LaPtIn3 (space group I4mm) | r2SCAN+rVV10 | heat of formation: -0.74 eV atom⁻¹
monoclinic Hg6S3SeTe2 (space group C2/m) | DFT (LDA) (remark: doubtful: it includes the strain energy of another functional's geometry) | heat of formation: -0.24 eV atom⁻¹
cubic Ag4PdCa (space group F-43m) | MACE-MPA-0 (machine-learned potential) | heat of formation: -0.20 eV atom⁻¹
NaSnP (space group P3m1) | PET-OMat-S (machine-learned potential) | heat of formation: -0.32 eV atom⁻¹
rhombohedral Bi3Mg4K (space group R-3m) | DFT (LDA) | heat of formation: -0.34 eV atom⁻¹
trigonal W3TiS6Te2 (space group P3m1) | BEEF-vdW | heat of formation: -0.67 eV atom⁻¹
monoclinic CdMg2Se3 (space group Cc) | SevenNet-0 (machine-learned potential) | heat of formation: -1.05 eV atom⁻¹
trigonal MnPbCs2Br6 (space group P-3m1) | DFT-PBEsol | heat of formation: -1.36 eV atom⁻¹